DFT results

Formula	System	Functional	Remark	Average Mn nearest-neighbor distance [Å]	Deviation of the manganese position from the ideal site [Å]	Spin magnetic moment per dopant atom [μB]	Average distance from the original host atom to its nearest neighbors before substitution [Å]
SiGe (F-43m) with Mn replacing 1.56% of the Ge atoms (3.7×10²⁰ cm⁻³)	ordered alloy, neutral dopants in a periodic supercell, undoped r2SCAN lattice parameters, -43m site symmetry	DFT-r2SCAN	not checked against measurements	2.411	0.00	3.01	2.402